Simulation summary

TiN(111) with a complete O monolayer at the would-be N positions and 1/3 ML of H bound to O, surface Ti atom (bonded to 3 O, and to 2 F of the adsorbate; 1.0 Å above the adsorbate-free surface's top heavy atom) beside reacted F2 (split into 2 × F (on Ti)), adsorbate coverage of 1.08 per nm² by r2SCAN+rVV10 (remark: an idealized termination; other products may be lower) → smallest bond length d(Ti–O) 1.84 Å, longest Ti–O bond length 2.28 Å, d_min(Ti_surf–F_ads) 1.80 Å, longest surface–adsorbate Ti–F bond 1.81 Å
gaseous (cyclopentadienyl)trimethoxotitanium (TiCp(OMe)3), Ti atom (bonded to 3 O and 5 C), in the isolated-molecule limit by r2SCAN+rVV10 → smallest bond length d(Ti–O) 1.81 Å, longest Ti–O bond length 1.83 Å, smallest bond length d(Ti–C) 2.38 Å, longest Ti–C bond length 2.41 Å
fluorinated rutile TiO2(110), with 5.2 terminal F and 5.2 bridging F per nm², surface Ti atom (bonded to 4 O and 2 F; 1.9 Å below the surface's top heavy atom; one of 6 alike) by r2SCAN+rVV10 (remark: one of several forms of this termination; the surface is metastable, as it has a lower form) → smallest bond length d(Ti–O) 1.86 Å, longest Ti–O bond length 2.02 Å, length of the Ti–F bond 1.97 Å
gaseous tetrakis(tert-butoxo)titanium (Ti(OtBu)4), Ti atom (bonded to 4 O), isolated molecule by r2SCAN+rVV10 → smallest bond length d(Ti–O) 1.80 Å, longest Ti–O bond length 1.81 Å